Compound	Symmetry	Case	Method	Remark	Result
the aqueous cleavage of the Ge-O bond of GeCl2(OH)-OGeH3 (a cluster model of GeO2) by H2O2 (keeping its O-O bond)	-	3 further explicit waters, etchant at 1 mol/L, associative path	ωB97M-V/SMD//B3LYP-D4	this method missed its lab check	G(reactant complex) − G(separated reactants) at 25 °C 21.7 kJ/mol; ΔG for forming the first intermediate, an adduct, from the separate reactants at 25 °C 41.1 kJ/mol; G_rel of intermediate 2 (adduct, 25 °C, reference: reactants at infinite separation) 38.3 kJ/mol; free energy at 25 °C of the third activated complex (cleavage of the Ge-O bond) with the separated reactants taken as zero 55.2 kJ/mol; ΔG_PC relative to isolated reactants (T = 25 °C) 37.8 kJ/mol
aqueous oxidation of the Si-Si bond of SiH2(SiH3)-SiH3 (a cluster model of silicon) by H2O2 with H3O⁺	-	one-step oxidation by 1 molar preassociated etchant with 3 added explicit waters	PBE0-D3(BJ)/SMD//B3LYP-D4	this method missed its lab check; the change with temperature is unreliable	log10 of the reaction rate per bond in 1/s from the Eyring equation at 80 °C with the preassociated etchant complex at 1 M -5.9
a Si dangling bond (backed by one Ge, one O and one Si) near the interface of HfO2/SiO2 on Si0.75Ge0.25(001) strained to Si	-	0.6 Å into the Si0.75Ge0.25 from interface 1, the upper (001) face of Si0.75Ge0.25 against SiO2, total charge 0, reaction: Si• + HCl → Si-Cl + H	DFT-r2SCAN	one path at one site in one model; the released atom ends up bonded, not free; an end point may not be fully relaxed; the products have a lower arrangement; not checked against measurements	E_FS − E(DB⁰) − E(HCl, gas) -0.14 eV
H-terminated Si0.5Ge0.5(100)-(2×1) (one H per dimer atom)	-	Cl atom (bonded to Ge of the surface) of reacted SOCl2 (split into ClOS (on Si) and Cl (on Ge)), adsorption density 0.82 nm⁻²	PBEsol ΔSCF on r2SCAN+rVV10 geometries	its lab check passed, but had no case like this; one random arrangement of the alloy; other products may be lower	Cl 2p3/2 XPS binding energy referred to the vacuum level of the surface before adsorption and calibrated to a single measured peak 203.33 eV
half-way point of a 1/3[1-100] shear on the (0001) plane of a random hcp Ru0.917Ta0.083 alloy	-	in the absence of segregation	DFT-r2SCAN	rough	normal expansion of the fault 0.10 Å
BH2N(CH3)2 adsorbed on the Mo(111) surface	-	-	r2SCAN+rVV10//rev-vdW-DF2	the same calculation in rev-vdW-DF2 missed its lab check	adsorption energy E_ads (negative = bound) -2.22 eV; formation energy referenced to gas-phase BH3, NH3, CH4 and H2 -1.73 eV
single Ru adatom on α-cristobalite SiO2(101) with 4.9 single silanols per nm²	-	non-reacted adsorption configuration	rev-vdW-DF2	the same calculation in r2SCAN+rVV10 missed its lab check; may include a change of the surface itself; rests on an intact structure that is metastable against reacting with the surface	adatom adsorption energy vs. free atom, sign chosen so that positive means bound 0.87 eV
two-atom system of uncharged F and Y in free space	-	lowest-lying electronic state obtained	scalar-relativistic r2SCAN	-	highest occupied molecular orbital energy at a separation of 1 Å -2.43 eV; highest occupied molecular orbital energy at a separation of 1.1 Å -3.34 eV; highest occupied molecular orbital energy at a separation of 1.2 Å -3.41 eV; highest occupied molecular orbital energy at a separation of 1.3 Å -3.51 eV; highest occupied molecular orbital energy at a separation of 1.4 Å -3.62 eV; highest occupied molecular orbital energy at a separation of 1.5 Å -3.73 eV
CH3N(ads) → CH2N(ads) + H(ads) on Si-terminated NiSi2(111)	-	-	harmonic transition-state theory on rev-vdW-DF2	this method missed its lab check on barriers	log10 k_f(200 °C) in s⁻¹ 8.6; log10 k_f(300 °C) in s⁻¹ 9.3; log10 k_f(400 °C) in s⁻¹ 9.9; log10 k_b (s⁻¹ per site, unit coverages) at 300 °C 7.4
wurtzite AlN co-doped with Zn (16.7% of cation sites) and Si (16.7% of cation sites)	-	(0001) layer biaxially strained by +3%, one quasi-random Al32Zn8Si8N48 structure, one polar domain	r2SCAN+rVV10	not checked against measurements	stiffness matrix element C11 329 GPa; stiffness matrix element C12 93 GPa; stiffness matrix element C13 101 GPa; stiffness matrix element C33 311 GPa; stiffness matrix element C44 117 GPa
amorphous In-Zn-O with In:Zn = 5:1	-	10 O atoms (those within 4 Å of the defect) at an O vacancy (charge +2; the missing O was bonded to 3 In; nearest metals In at 2.0 Å, In at 2.3 Å, In at 2.7 Å, In at 3.2 Å and In at 3.3 Å)	DFT-r2SCAN	not checked against measurements; a learned potential made the glass; without the cell's charged background, about 0.2 eV higher per unit of positive charge	average initial-state O 1s core-level binding energy shift relative to the same atoms in the defect-free structure 0.31 eV
AlH3(N(CH3)3) adsorbed on Ir(111) precovered with 11.6 F per nm²	-	lateral cell area: 1.03 nm²	optB88-vdW//rev-vdW-DF2	the same calculation in rev-vdW-DF2 missed its lab check on clean surfaces; it may split as it lands	adsorption energy E_ads (negative = bound) -6.62 eV
t-phase ZrO2 (P42/nmc) with 6.25% Ag (cation-site basis) and 4.69% compensating O vacancies (O-site basis)	-	0 GPa, Zr30Ag2O61 quasirandom supercell, single configuration	DFT-PBEsol	not checked against measurements	average high-frequency dielectric constant ε_∞ 5.54
isolated Cu adatom at an Si-alloyed A-type step edge on Cu(111) (Si in alternate edge sites)	-	-	transition-state theory on RPBE with r2SCAN+rVV10's prefactor	the same calculation in r2SCAN+rVV10 missed its lab check on barriers; the added element's arrangement is assumed	step-down hop rate per path at 25 °C 4e+09 s⁻¹; step-down hop rate per path at 100 °C 1.4e+10 s⁻¹; step-down hop rate per path at 250 °C 5.9e+10 s⁻¹
an O vacancy in amorphous In-Ga-Zn oxide (In:Ga:Zn = 3:1:2)	-	168-atom sample no. 7	DD-PBE0	a learned potential made the glass; not checked against measurements	defect level +2/0 below E_C (positive = below the CBM), with each charge state at its minimum-energy site -0.34 eV
two-atom system of uncharged Al and Cl in free space	-	lowest electronic state found, head-on collision, vs. center-of-mass energy	scalar-relativistic MP2	not checked against measurements	distance of closest approach at 1 eV 1.538 Å; distance of closest approach at 3 eV 1.486 Å; distance of closest approach at 10 eV 1.362 Å; distance of closest approach at 30 eV 1.171 Å; distance of closest approach at 100 eV 0.875 Å; distance of closest approach at 300 eV 0.622 Å
clean Si(001)-2×1, with one Sn atom in the nearest like top site that isn't bonded to the site	-	reaction GeH4(g) → GeH3* + H* (dissociative adsorption) at the two atoms of one dimer (bare Si and bare Si), 2.36 nm² cell	transition-state theory on RPBE//r2SCAN+rVV10	r2SCAN+rVV10 missed its lab check on barriers	base-10 logarithm of the per-site rate (s⁻¹, per free site) of barrier crossing from the gas at 1 Torr and 400 °C -0.4; base-10 logarithm of the per-site rate (s⁻¹, per free site) of barrier crossing from the gas at 1 Torr and 600 °C 0.4; base-10 logarithm of the per-site rate (s⁻¹, per free site) of barrier crossing from the gas at 1 Torr and 800 °C 0.9; base-10 logarithm of the per-site rate (s⁻¹, per free site) of barrier crossing from the gas at 1 Torr and 1000 °C 1.3
alpha-AlF3 (01-12), 5-fold coordinated site	-	ligand transfer F* + GeCl4 → Cl* + GeFCl3, which hands Cl to a top Al atom (originally bonded to 5 F), A = 1.92 nm² per surface cell	r2SCAN+rVV10	not checked against measurements; the ligand ends on another atom	net reaction energy including product desorption, relative to the separated reactants 0.43 eV; product desorption energy 0.79 eV
*SiBrCH3 → *CH3 + *SiBr on the Si-terminated (112) facet of tetragonal-phase WSi2	-	-	RPBE//rev-vdW-DF2	a much lower path may exist	forward barrier E_a,fwd, referenced to the adsorbed reactant 1.39 eV
a-MgSiO3	-	reaction Mg-O + H2O → Mg-OH + H-O of one molecule with one Mg-O bond, at one 3.04 Å bond picked as typical, with the attacked Mg bonded to 5 O, and the leaving O to 2 Si at angles of 77° and 149° to the bond	transition-state theory on r2SCAN+rVV10	not checked against measurements; a learned potential made the glass; other bonds change too; the search is unsure in glasses with a metal; the attacked bond doesn't fully break; counted from a lower form of the glass; no tunnelling or back reaction	log₁₀ k_eff (effective rate per bond in s⁻¹, equilibrium with 1 bar gas, 400 °C) -1.9; log₁₀ k_eff (effective rate per bond in s⁻¹, equilibrium with 1 bar gas, 900 °C) 1.2
C	Fd-3m	B on C's site next to a vacancy of C, in its lowest form at each charge	DFT-r2SCAN	-	relaxation volume for q = -1, E_F at the VBM 1.2 Å³; charge-state -1 relaxation volume, Fermi level pinned to the conduction band edge 0.4 Å³; ∂E^f/∂ε_biax, (001) plane, tensile ε > 0, q = -1, E_F = VBM -62 meV/%; rate of change of the formation energy with uniaxial-stress tensile strain along [110], q = -1, Fermi energy at the valence band edge, lowest value over orientations -89 meV/%; strain coefficient of the formation energy (tension positive) for uniaxial loading along [110] with free lateral relaxation, most positive over orientations, charge -1, Fermi level at E_V 28 meV/%
attack of F⁻(aq) that cleaves the Al–O linkage in Al(OH)2(H2O)–OSi(OH)3 (a molecular model of aluminum silicate)	-	1 M etchant, 3 more waters treated explicitly, bond from the metal to the incoming group forms first	PBE0-D3(BJ)/SMD//B3LYP-D4	this method missed its lab check; includes the metal's uptake of water; the metal may hold too few waters; forms with a further bridge, which can be much lower, were left out	G(reactant complex) − G(separated reactants) at 25 °C -21.0 kJ/mol; relative Gibbs energy of TS1 (Al-F formation, 25 °C, separated reactants taken as zero) 13.5 kJ/mol; Gibbs free energy of the first intermediate (bond intact, new non-water ligand on the metal) relative to the separated reactants at 25 °C -57.4 kJ/mol; Gibbs energy ΔG at 25 °C of transition state 2 (2 hydrogen transfers) referenced to infinitely separated reactants 7.8 kJ/mol; Gibbs energy of the 2nd intermediate with respect to the infinitely separated reactants at 25 °C (bond retained, new group other than water coordinated to the metal) -9.9 kJ/mol; ΔG_PC relative to isolated reactants (T = 25 °C) -37.3 kJ/mol
silver	Fm-3m	isolated 0.24 nm thick (111) slab, 1-atomic-layer slab, [10-1] transport direction, 300 K	RPBE on rescaled r2SCAN geometries	not checked against measurements	G_ball/W (ΔE_F = -0.2 eV) 2.86 G₀/nm; G_ball/W (ΔE_F = -0.1 eV) 2.90 G₀/nm; G_ball/W (ΔE_F = +0.1 eV) 2.98 G₀/nm; G_ball/W (ΔE_F = +0.2 eV) 3.02 G₀/nm
the reaction CH3CH(CH3)NCHCHNC(CH3)CH3* → CH3CH(CH3)NCHCHNC(CH2)CH3* + H* on Al/Ni-terminated NiAl(110)	-	-	r2SCAN+rVV10//rev-vdW-DF2	not checked against measurements	reaction energy E_rxn, non-interacting separate adsorbates -0.01 eV